| crystal | system | method | remark | result |
|---|---|---|---|---|
| clean (111) surface of silicon in its 2×2 adatom reconstruction | reaction SiH2I2(g) → SiH2I* + I* (dissociative adsorption; SiH2I goes to the Si rest atom and I to the Si adatom) at an adatom and the nearest rest atom (bare Si and bare Si), 1.54 nm² surface cell | RPBE//r2SCAN+rVV10 | not checked against measurements | adsorption energy before reaction (negative if bound) 0.16 eV; reaction energy (from the separated reactants to the product) -1.52 eV |
| hydroxylated α-cristobalite SiO₂(101) with 4.9 single silanols per nm² | reaction O-Zr(NMe2)3* + NH2 → O-Zr(NMe2)2(NMeCH2)* + NH3 (hydrogen abstraction by a radical; following O-H* + Zr(NMe2)4 → O-Zr(NMe2)3* + HNMe2; the grafted Zr is bonded to one O and one OH of the surface), 1.63 nm² surface cell | ωB97M-V//r2SCAN+rVV10 | not checked against measurements; the starting surface has a lower form | adsorption energy before reaction (negative if bound) -0.02 eV; reaction energy (from the separated reactants to the separated products) -0.96 eV; reaction energy (from the separated reactants to the adsorbed products, before desorption) -1.11 eV; desorption energy of the gaseous product 0.14 eV |